r2SCAN+U run on FeAl₃O₆ [No. 7] finished: theoretical density = 4.34 g/cc, formation energy ΔEcp relative to the most competing phases = 26 meV atom⁻¹
r2SCAN+rVV10 run on Y₈P₃I₈ [No. 164] finished: ΔHf = -1.6 eV per atom
DFT (LDA) run on Cr₃Co₂AsN [No. 227] finished: average volume per atom = 10 Å³ per atom
DFT-r2SCAN run on CsHg2AlF6 [P42/mmc] finished: theoretical minimum direct band gap = 2.57 eV